orthorhombic Sc₄In₃AlN₈ [Pmm2], phosphorus-for-nitrogen substitution (site 3 of 6), site fraction 1/16 by SevenNet-l3i5 (machine-learned potential) -> energy of substitution 2.16 eV
CaGeO3 perovskite [Pnma], (001) surface, 7.9 Å film by HISS -> computed bandgap 4.04 eV
SrRhCoO6 [P312], neutral Rh interstitial, 27-atom cell, from the pure elements by TM (remark: doubtful: it includes the strain energy of another functional's geometry) -> E_form -2.19 eV
2H-CuAlO2 [P63/mmc], S substituting for O, 1 in 16 by MACE-MPA-0+D3(BJ) (machine-learned potential) -> energy of substitution 4.52 eV
tetragonal Co₂Pt [I4/mmm] by r2SCAN meta-GGA -> net magnetic moment μ 1.40 μ_B/atom
monoclinic Lu₂In₄C₃At₆ [C2/m] by rev-vdW-DF2 -> computed bandgap 0.00 eV
ScFeAl5 [P4/mmm], Os substituting for Fe, 1 in 4 by GGA-PBEsol -> energy of substitution -0.20 eV
monoclinic Sn₅HgSe₆ [C2/m], neutral selenium vacancy (site 1 of 2), supercell size: 36 atoms, reference: pure elements by HSE06 hybrid DFT (remark: doubtful: it includes the strain energy of another functional's geometry) -> E_form 0.18 eV
Ti4SnBiN2 [P-6m2], (11-20) surface, 6.4 Å film by MACE-MPA-0 (machine-learned potential) -> surface energy per unit area 1.27 J m⁻²
tetragonal Fe₄CoPt₂Ni [P4mm] by HSE06 hybrid DFT -> net magnetic moment μ 2.08 μ_B/atom
Ti2Pt3 [Cmcm] by r2SCAN meta-GGA -> volume per atom 15.6 Å^3/atom
tetragonal GaSn₂Sb(110) surface [I-42d], 11.2 Å thick film by HSEsol -> E_vac − E_F 4.27 eV
tetragonal Zr₃Fe₂Rh(101) surface [P4/mmm], 12.0 Å thick film by r²SCAN+rVV10 (remark: doubtful: it includes the strain energy of another functional's geometry) -> surface energy per unit area 2.39 J m⁻²
Nb4InC2P [P-6m2] by r2SCAN meta-GGA -> electronic density of states near the Fermi level (within about 0.4 eV) 0.397 states/eV per atom
WMoSn [I4/mmm] by WC -> electronic density of states near the Fermi level (within about 0.4 eV) 0.410 states/eV per atom
orthorhombic CaBiO₂I(110) surface [Cmcm], 15.7 Å thick film by r²SCAN+rVV10 -> valence band maximum below the vacuum level 5.43 eV
RbCuO2 [Cmcm], (100) surface, 7.3 Å film by DFT-LDA (remark: doubtful: it includes the strain energy of another functional's geometry) -> surface energy per unit area 0.33 J m⁻²
cubic BaSnO₃, gallium-for-tin substitution, site fraction 1/8 by optPBE-vdW (remark: doubtful) -> M_tot per cell 0.000 μB, highest spin moment of any atom 0.000 μB
Mg₂SeI₂, chlorine-for-selenium substitution in a sheet, site fraction 1/9 by r2SCAN meta-GGA (remark: doubtful) -> M_tot per cell 0.500 μB, highest spin moment of any atom 0.016 μB
hexagonal MgCdZnS₃(10-10) surface [P6₃mc], 10.3 Å thick film by HSE06 hybrid DFT -> average nearest-neighbor distance 2.338 Å, slab thickness between the outermost nuclei 9.896 Å, shortest nearest-neighbor distance 2.153 Å
rhombohedral Cd₄SnS₄Se [R3m] by vdW-DF-cx -> electronic density of states near the Fermi level (within about 0.4 eV) 0.095 states/eV per atom
SrPd2Au4 [I4/mmm], (100) surface, 10.4 Å film by r²SCAN+SOC -> electronic density of states near the Fermi level (within about 0.2 eV) 0.366 states/eV per atom
monoclinic Mg₂Zr₆Co₃Ru₅ [Pm] by GGA-PBEsol -> heat of formation -0.43 eV/atom
monoclinic Ga₂BP₃ [Cm] by GGA-PBEsol (remark: without LO-TO splitting) -> highest phonon wavenumber at q = 0 (without LO–TO splitting) 672 cm^-1
Mg₂Pt₄Pd₂B, (101) thin film, ≈9-Å-thick layer, film plane {111} in the underlying cubic frame by GGA-PBEsol -> E_vac − E_F 5.10 eV
hexagonal Y₆NiSb₂ [P-62m], tantalum-for-yttrium substitution (11-fold site), site fraction 1/18 by HSE06 hybrid DFT (remark: doubtful) -> M_tot per cell 8.448 μB
trigonal HfSTe [P-3m1], iodine-for-tellurium substitution, site fraction 1/8 by r²SCAN-L (remark: doubtful: it includes the strain energy of another functional's geometry) -> energy of substitution -0.07 eV
Ti₃V, (110) thin film, ca. 11 Å thick by HSE06 hybrid DFT -> E_vac − E_F 3.23 eV
Al2O3 [P63/mmc], (10-10) surface, 5.2 Å film by r2SCAN meta-GGA -> computed E_g^dir 3.814 eV; vs observed: bulk Al2O3 (hR10, R-3c): band gap 8.7 eV (ceramic, >99% purity)
hexagonal Cu₃Sn [P6₃/mmc], molybdenum-for-tin substitution, site fraction 1/6 by r2SCAN meta-GGA -> energy of substitution 2.14 eV
monoclinic InGaSe₃ [C2/m], 2D slab, 1L nanosheet by rVV10 -> valence band maximum below the vacuum level 6.16 eV
GaBNP [P3m1], (11-20) surface, 6.4 Å film by DFT-LDA -> conduction band minimum below the vacuum level 4.11 eV